Simulation summary

r2SCAN+rVV10 run on CsHg2Br5 (P21/m) (remark: without LO-TO splitting) finished: highest optical phonon frequency at Γ = 247 cm-1
Boltzmann equation in r2SCAN+U run on MnO2 (I4/m) finished: relative contribution of phonon coherences to the lattice thermal conductivity at 300 K (BTE, r2SCAN+U) = 0.37 %, mean relative phonon linewidth at 300 K (r2SCAN+U) = 0.4 %
HSE06 hybrid DFT run on RaF₂ (Fm3̄m) finished: computed direct band gap = 8.08 eV
r2SCAN meta-GGA run on HfGeS (P4/nmm) finished: ΔHf = -1.2 eV/atom
r2SCAN+rVV10 run on KBi₂ (110) (Fd3̄m) finished: surface formation energy = 0.4 J/m^2
r2SCANh, of the electrons alone, at long wavelengths run on BaSm₂O₄ (Pnma) finished: double refraction = 0.038, refractive index (RI) = 1.993
r2SCAN meta-GGA run on V₆Mo₅Fe (Immm) finished: mass density = 8.33 g/cm^3, decomposition energy ΔEd (compound minus competing phases) = 25 meV/atom, E_coh = 5.17 eV/atom, density of states at the Fermi level = 0.60 per eV per atom
HSEsol run on ordered MgTe₀.₈Se₀.₂ (I4̄m2) finished: volume = 32 Å^3/atom
r2SCAN+rVV10 run on BaPd₂S₄ (201) (P2₁/m) finished: surface formation energy = 0.7 J/m^2
r2SCAN+DMFT at 600 K with J = 0.3 eV and a fixed double counting run on awaruite (FeNi₃), j: 0.3, double counting: fixed, bands: r2scan, kelvin: 600 (remark: with mostly assumed scattering) finished: paramagnetic-state electron thermal conductivity at 600 K from dynamical mean-field theory = 44.0 W m-1 K-1
r2SCAN meta-GGA run on Ba₅SiI₄ (I4/m) finished: mass density = 4.72 g/cm^3, decomposition energy ΔEd (compound minus competing phases) = -2 meV/atom, E_coh = 3.43 eV/atom, density of states at the Fermi level = 0.46 per eV per atom
ensemble Monte Carlo (on r2SCAN's valleys corrected by HSE06) run on Sr₃In₂P₄ (Pnnm) finished: longitudinal electron mobility (∥ E, Monte Carlo, 600 K) = 210 cm²/(V s), average energy per electron at 600 K in an electric field of 100 kV/cm = 0.318 eV, electron ⟨v⟩ over the first 50 nm travelled at F = 100 kV/cm and T = 600 K = 1.05 10⁷ cm/s, electron drift velocity vd (E = 100 kV/cm, T = 600 K) = 0.90 10⁷ cm/s